Calculated properties

ordered Mg₀.₅Cd₀.₅Te (P-4m2); r2SCAN-L; excess enthalpy over a mechanical mixture of F-43m CdTe and F-43m MgTe: 1.402 meV per atom